Formula, System, Functional, Remark, (2+/+) level relative to the valence band maximum [eV]
zinc selenide, Ru-on-Zn substitution (Ru_Zn), G0W0 from r2SCAN + r2SCAN relaxation energies, less sure for a partly filled d or f shell; the host's gap may be too narrow; not converged with the cell's size; not checked against measurements, 0.70